Te-substituted AlP (F-43m, 3.12% Te occupancy on the P site, 7.6×10²⁰ cm⁻³), regularly spaced neutral dopants, constrained to the pristine r2SCAN cell, no SO coupling by TASK on r²SCAN geometries (remark: not checked against measurements) => rigid-band Fermi level above the CBM of the pristine host at the same electron density 0.370 eV, DOS at the Fermi level in the rigid-band approximation (undoped host, same electron density) 3.5e+21 per eV per cm³
InGaZnO4 (R3m) containing 3.1×10²¹ cm⁻³ of Ti_Zn defects (25% of Zn sites), periodically doped crystal, Ga and Zn segregated by layer, neutral dopants in a Cs configuration, cell held at the pristine r2SCAN size and shape, no spin-orbit interaction by LAK on r²SCAN geometries (remark: not checked against measurements; another form is close in energy, and other methods may prefer it) => Fermi level relative to the conduction band minimum 1.879 eV